Simulation summary

PBE0-D3(BJ) gives gaseous WOBr2 (remark: a ground state's spin is unsure) a W-Br distance (centre to ligand) of 2.406 Å, a W-O distance (centre to ligand) of 1.668 Å, an intrinsic atomic orbital charge on the central W of 1.17 e and a Bader charge on the central W of 1.87 e. ωB97X-D3(BJ) gives the metathesis reaction WBr5 + BH3 → WHBr4 + BH2Br in the gas phase a W-Br distance (reacting bond in the first reactant) of 2.39 Å, a W-Br Mayer bond order (reacting bond in the first reactant) of 1.20, a Hirshfeld charge on the W in the first reactant of 0.39 e, a B-H distance (reacting bond in the second reactant) of 1.20 Å, a B-H Mayer bond order (reacting bond in the second reactant) of 0.98 and a Hirshfeld charge on the B in the second reactant of 0.18 e. ωB97X-D3(BJ) predicts that gaseous WBr6 (name: tungsten hexabromide) has a W-Br distance (center to ligand) of 2.429 Å, a smallest Br-W-Br angle of 90 degrees and a largest Br-W-Br angle of 180 degrees.